{"compound": "Cu₂HgGeSe₃S", "space_group": "Cm, monoclinic", "method": "Meep, on r²SCAN", "WGP extinction ratio at 365 nm [dB]": 17.2, "transmittance of the wire-grid polariser at a wavelength of 365 nm [%]": 72}
{"compound": "beta-vanadyl sulfate", "method": "Meep, on r²SCAN+rVV10 with the gap of HSE06", "WGP extinction ratio at 365 nm [dB]": 0.0, "transmittance of the wire-grid polariser at a wavelength of 365 nm [%]": 96}